[rev-vdW-DF2] CaLa2Zn (space group P4mm), (110) surface, 10.3 Å film (remark: doubtful: it includes the strain energy of another functional's geometry): surface formation energy = 0.81 J/m^2
[DFT (LDA)] anti-Th3P4-type Gd₄Sb₃, substitutional zirconium impurity at the gadolinium site (ZrGd), on 1 of 16 sublattice sites: DOS within ~0.4 eV of EF = 2.595 states/eV per atom, spin polarization around the Fermi energy = -69.05 %, total spin moment ms of the cell = 107.8 μ_B, max. atomic spin moment ms = 7.005 μ_B
[DFT-r2SCAN] trigonal intermetallic Rh₂Pd (space group P3̄m1, No. 164), substitutional zinc impurity at the palladium site (ZnPd), on 1 of 9 sublattice sites: cell length a = 2.704 Å, lattice parameter c = 6.657 Å, mean dopant-site bond length (CN = 12) = 2.703 Å, volume change per atom = -0.406 %
[DFT-PBEsol] orthorhombic Sc₅Sb₄Bi (space group Immm, No. 71), neutral interstitial scandium (Scᵢ), 30-atom supercell: DOS within ~0.4 eV of EF = 0.387 states/eV per atom
[SG4] D024 TiPd₃ (remark: doubtful: the average over energy may be far from the value at the Fermi level itself, and can even change the other way): DOS within ~0.4 eV of EF = 0.485 states/eV per atom
[r2SCAN+rVV10] V2CdCl6 (space group C2/m), sheet, 1 layer (remark: not the ground state): max. atomic spin moment ms = 2.622 μ_B
[DFT-r2SCAN] Zr₃AlC₂ MAX phase, substitutional sulfur impurity at the carbon site (SC), on 1 of 12 sublattice sites: cell length a = 3.362 Å, lattice parameter c = 19.89 Å, mean dopant-site bond length (CN = 6) = 2.480 Å, volume change per atom = 1.375 %
[DFT-HSE06] Ti5TaIn4 (space group P4/mmm), (110) surface, 8.3 Å film (remark: doubtful: it includes the strain energy of another functional's geometry): surface formation energy = 1.65 J/m^2
[HSE06+D3(BJ)] trigonal Ga₆TeSe₂S₃ (space group P3m1, No. 156), substitutional mercury impurity at the gallium site (HgGa) (site 3 of 6), on 1 of 18 sublattice sites (remark: doubtful: the run may have ended in a false, metastable or unconverged electronic or spin state): calculated largest energy gap near the Fermi level = 0.914 eV
[DFT-HSE06] LaScPt2Zn (space group I-4m2), (100) surface, 4.1 Å film: DOS within ~0.2 eV of EF = 0.562 states/eV per atom
[HSE03] rhombohedral niobium vanadium carbide NbV₂C₂ (space group R3̄m, No. 166), (112̄0) surface plane, film 7.5 angstroms in thickness: calculated energy band gap = 0.00 eV
[DFT-PBEsol] monoclinic lithium lanthanum ruthenium oxide LiLa₂RuO₆ (space group C2/m, No. 12), substitutional rhenium impurity at the ruthenium site (ReRu), on 1 of 4 sublattice sites (remark: not the ground state): total spin moment ms of the cell = 7 μ_B, max. atomic spin moment ms = 1.346 μ_B
[DFT-r2SCAN] orthorhombic rhodium silicide Rh₅Si₃ (space group Pbam, No. 55): average volume per atom = 13.3 Å³/atom
[DFT-PBEsol] SrCa5Se6 (space group C2/m), (010) surface, 18.9 Å film: electron affinity χ = 2.87 eV
[DFT-r2SCAN] D022 NbAl₃, substitutional sodium impurity at the aluminum site (NaAl) (site 2 of 2), doped with 3.7% sodium: DOS within ~0.4 eV of EF = 0.273 states/eV per atom
[r2SCAN+SOC] orthorhombic intermetallic La₂Ru₂Al (space group Immm, No. 71), (100) surface plane, film 8.0 angstroms in thickness (remark: doubtful: it includes the strain energy of another functional's geometry): surface formation energy = 1.08 J/m^2